formula  symmetry  case  method  remark  result
CuAu-I ordered InGaAs2  P-4m2  S on As's site next to interstitial H, an ordered alloy  r2SCAN  -  (0/2+) thermodynamic transition level above the valence band edge 0.06 eV
moganite (SiO2)  C2/c  Al on Si's site, site 8f at 0.17 0.25 0.15  DD-RSH-CAM  further charges may be stable  (-/0) thermodynamic transition level above the valence band edge 3.63 eV; (-/0) thermodynamic transition level below the conduction band edge 7.25 eV
GeHg2O4  Fddd  native O interstitial (O_{i})  r2SCAN+rVV10 with HSE06 band edges  further charges may be stable  (+/2+) thermodynamic transition level above the valence band edge 0.36 eV; (+/2+) thermodynamic transition level below the conduction band edge 1.93 eV; (0/+) thermodynamic transition level above the valence band edge 0.84 eV; (0/+) thermodynamic transition level below the conduction band edge 1.45 eV; (2-/0) thermodynamic transition level above the valence band edge 1.85 eV; (2-/0) thermodynamic transition level below the conduction band edge 0.43 eV
monoclinic gallium sesquioxide  -  substitutional C impurity at the Ga site (C_{Ga}), Wyck. 4i, x/a = 0.09, y/b = 0, z/c = 0.29  HSE06  further charges may be stable  (0/+) thermodynamic transition level above the valence band edge 4.18 eV; (0/+) thermodynamic transition level below the conduction band edge 0.03 eV
FGaTe  Pm  substitutional O impurity at the F site (O_{F}), Wyckoff position 1a (0.7, 0, 0.79)  HSE06  -  (-/+) thermodynamic transition level above the valence band edge 1.83 eV; (-/+) thermodynamic transition level below the conduction band edge 1.05 eV
Ba3Bi2O16P4  C2/c  substitutional Cl impurity at the O site (Cl_{O}), 8f site at (0.07, 0.09, 0.05)  HSE06  -  (-/+) thermodynamic transition level above the valence band edge 4.09 eV; (-/+) thermodynamic transition level below the conduction band edge 1.44 eV
antifluorite disodium selenide  -  substitutional F impurity at the Se site (F_{Se})  r2SCAN+rVV10 with HSE06 band edges  -  (0/+) thermodynamic transition level above the valence band edge 2.51 eV; (0/+) thermodynamic transition level below the conduction band edge 0.53 eV
S4SeZn5  I-4m2  H interstitial (H_{i})  r2SCAN with HSE06 band edges  -  (-/+) thermodynamic transition level above the valence band edge 1.88 eV; (-/+) thermodynamic transition level below the conduction band edge 1.16 eV
InGa7As8  F-43m  O on As's site, site 16e at 0.13 0.13 0.13  r2SCAN with HSE06 band edges  -  (-/+) thermodynamic transition level above the valence band edge 0.75 eV; (-/+) thermodynamic transition level below the conduction band edge 0.30 eV
low carnegieite (AlNaO4Si)  -  H interstitial (H_{i})  r2SCAN with HSE06 band edges  -  (-/+) thermodynamic transition level above the valence band edge 4.63 eV; (-/+) thermodynamic transition level below the conduction band edge 1.89 eV
WSeS (tungsten sulfide selenide)  P-3m1  S vacancy (V_{S})  HSE06  -  (-/0) thermodynamic transition level above the valence band edge 1.25 eV; (-/0) thermodynamic transition level below the conduction band edge 0.14 eV
AlInTe3  Cc  native Te interstitial (Te_{i})  r2SCAN+rVV10 with HSE06 band edges  -  (+/2+) thermodynamic transition level above the valence band edge 0.11 eV; (+/2+) thermodynamic transition level below the conduction band edge 1.49 eV; (0/+) thermodynamic transition level above the valence band edge 0.23 eV; (0/+) thermodynamic transition level below the conduction band edge 1.38 eV; (2-/0) thermodynamic transition level above the valence band edge 1.55 eV; (2-/0) thermodynamic transition level below the conduction band edge 0.06 eV
chalcopyrite cadmium tin diphosphide  -  substitutional Fe impurity at the Sn site (Fe_{Sn})  HSE06  -  (2-/-) thermodynamic transition level above the valence band edge 1.06 eV; (2-/-) thermodynamic transition level below the conduction band edge 0.14 eV
β-La2O6W  P212121  substitutional Mg impurity at the La site (Mg_{La}), Wyckoff position 4a (0.24, 0.05, 0.17)  r2SCAN with HSE06 band edges  -  (-/+) thermodynamic transition level above the valence band edge 1.45 eV; (-/+) thermodynamic transition level below the conduction band edge 3.30 eV
BaIn2O4  P21/m  In vacancy (V_{In}), Wyck. 2e, frac. coords [0.84, 0.25, 0.89]  HSE06  -  (3-/2-) thermodynamic transition level above the valence band edge 1.84 eV; (3-/2-) thermodynamic transition level below the conduction band edge 1.86 eV
rhombohedral BaTiO3  R3m  interstitial Mo  r2SCAN with HSE06 band edges  further charges may be stable  (+/2+) thermodynamic transition level above the valence band edge 2.98 eV; (+/2+) thermodynamic transition level below the conduction band edge 0.98 eV; (0/+) thermodynamic transition level above the valence band edge 3.68 eV; (0/+) thermodynamic transition level below the conduction band edge 0.28 eV; (-/0) thermodynamic transition level above the valence band edge 3.81 eV; (-/0) thermodynamic transition level below the conduction band edge 0.15 eV
As2O6Sr  P-31m  native O interstitial (O_{i})  HSE06  -  (+/2+) thermodynamic transition level above the valence band edge 0.94 eV; (+/2+) thermodynamic transition level below the conduction band edge 4.65 eV; (0/+) thermodynamic transition level above the valence band edge 1.82 eV; (0/+) thermodynamic transition level below the conduction band edge 3.77 eV; (2-/0) thermodynamic transition level above the valence band edge 4.50 eV; (2-/0) thermodynamic transition level below the conduction band edge 1.09 eV
Si (elemental silicon)  -  Au–H complex (Au_{Si}–H_{i})  r2SCAN  at or just beyond a band edge in HSE06  (+/2+) thermodynamic transition level above the valence band edge -0.18 eV
baddeleyite-type hafnium(IV) oxide  -  substitutional P impurity at the O site (P_{O}), Wyck. 4e, frac. coords [0.43, 0.17, 0.66]  HSE06  further charges may be stable  (+/3+) thermodynamic transition level above the valence band edge 2.88 eV; (+/3+) thermodynamic transition level below the conduction band edge 2.84 eV; (-/+) thermodynamic transition level above the valence band edge 3.50 eV; (-/+) thermodynamic transition level below the conduction band edge 2.21 eV
ZnInAlO4  Cmcm  Li on Zn's site  DD-RSH-CAM  further charges may be stable  (-/0) thermodynamic transition level above the valence band edge 2.20 eV; (-/0) thermodynamic transition level below the conduction band edge 2.69 eV
Rh2O3(II)-type diindium trioxide  -  Li interstitial (Li_{i})  r2SCAN with HSE06 band edges  -  (0/+) thermodynamic transition level above the valence band edge 2.46 eV; (0/+) thermodynamic transition level below the conduction band edge 0.01 eV
S4Y2Zn  Pnma  S-on-Zn antisite (S_{Zn})  HSE06  -  (+/2+) thermodynamic transition level above the valence band edge 0.84 eV; (+/2+) thermodynamic transition level below the conduction band edge 2.55 eV; (0/+) thermodynamic transition level above the valence band edge 0.90 eV; (0/+) thermodynamic transition level below the conduction band edge 2.48 eV; (2-/0) thermodynamic transition level above the valence band edge 1.46 eV; (2-/0) thermodynamic transition level below the conduction band edge 1.93 eV
AlGaSe6Zn3  R3  Al vacancy (V_{Al})  HSE06  -  (3-/2-) thermodynamic transition level above the valence band edge 1.56 eV; (3-/2-) thermodynamic transition level below the conduction band edge 1.02 eV
Y3ScO6  Cmc21  interstitial O  r2SCAN with HSE06 band edges  -  (2-/-) thermodynamic transition level above the valence band edge 1.92 eV; (2-/-) thermodynamic transition level below the conduction band edge 3.47 eV
BaP4Te2  Pnma  substitutional S impurity at the P site (S_{P}), 4c position, (x, y, z) = (0.1, 0.25, 0.67)  HSE06  -  (-/+) thermodynamic transition level above the valence band edge 1.02 eV; (-/+) thermodynamic transition level below the conduction band edge 0.69 eV
Cd2Se3Zn  Imm2  substitutional N impurity at the Se site (N_{Se}), site 2b, x/a = 0, y/b = 0.5, z/c = 0.72  HSE06  further charges may be stable  (-/0) thermodynamic transition level above the valence band edge 0.06 eV; (-/0) thermodynamic transition level below the conduction band edge 1.65 eV
GaS  R-3m  P on S's site  r2SCAN+rVV10 with HSE06 band edges  -  (-/0) thermodynamic transition level above the valence band edge 0.39 eV; (-/0) thermodynamic transition level below the conduction band edge 2.03 eV
Cu2InAlTe4  I-42m  F on Te's site  r2SCAN+rVV10 with HSE06 band edges  -  (-/+) thermodynamic transition level above the valence band edge 0.50 eV; (-/+) thermodynamic transition level below the conduction band edge 0.69 eV
ferroelectric orthorhombic zirconium(IV) oxide  -  Zr vacancy (V_{Zr})  r2SCAN with HSE06 band edges  further charges may be stable  (4-/2-) thermodynamic transition level above the valence band edge 1.82 eV; (4-/2-) thermodynamic transition level below the conduction band edge 3.67 eV
α-trigermanium tetranitride  -  native Ge interstitial (Ge_{i})  HSE06  -  (+/2+) thermodynamic transition level above the valence band edge 2.78 eV; (+/2+) thermodynamic transition level below the conduction band edge 1.02 eV; (0/+) thermodynamic transition level above the valence band edge 3.16 eV; (0/+) thermodynamic transition level below the conduction band edge 0.63 eV; (2-/0) thermodynamic transition level above the valence band edge 3.58 eV; (2-/0) thermodynamic transition level below the conduction band edge 0.22 eV
Al6F21NaRb2  C2  substitutional Si impurity at the Al site (Si_{Al}), 4c position, (x, y, z) = (0.19, 0.22, 0.31)  HSE06  By its imaginary polar vibration the perfect crystal would distort at 0 K, and these numbers are for the undistorted form  (-/+) thermodynamic transition level above the valence band edge 7.95 eV; (-/+) thermodynamic transition level below the conduction band edge 1.61 eV
Sr2CaWO6  P21/c  Nb on W's site  HSE06  -  (-/+) thermodynamic transition level above the valence band edge 1.24 eV; (-/+) thermodynamic transition level below the conduction band edge 3.39 eV